Computed values

According to r2SCAN, La1 O9 Ta3 [C2/m] has a dω_max/dP of 6.8 cm-1/GPa, a Grüneisen parameter γi of the highest-wavenumber mode of 1.54, a smallest Gruneisen parameter of phonon modes at 50 cm-1 and above of -5.6 and a volumetric elastic modulus of 221 GPa.
At the r2SCAN level, Al1 O3 Y1 [Cmcm] shows a mean LO phonon frequency ωLO of 62 meV.
According to HSE06 + spin-orbit coupling, electrons in Ta2PdS6 [C2/m] has a Seebeck coefficient α for a doping density of 1e+18/cm³ at 900 K of 28 μV K⁻¹, a Seebeck coefficient α for a doping density of 1e+19/cm³ at 900 K of -20 μV K⁻¹, a Seebeck coefficient α for a doping density of 1e+20/cm³ at 900 K of -231 μV K⁻¹ and a Seebeck coefficient α for a doping density of 1e+21/cm³ at 900 K of -99 μV K⁻¹.
According to r2SCAN, Hf1 Pd4 Sb4 Zr2 [I4̄2m] has a Hf c-axis RMS displacement at 298 K of 0.070 angstrom, an rms displacement of Hf perpendicular to c at 298 K of 0.071 angstrom, a Zr c-axis RMS displacement at 298 K of 0.071 angstrom, an rms displacement of Zr perpendicular to c at 298 K of 0.071 angstrom, a Pd c-axis RMS displacement at 298 K of 0.078 angstrom and an rms displacement of Pd perpendicular to c at 298 K of 0.077 angstrom.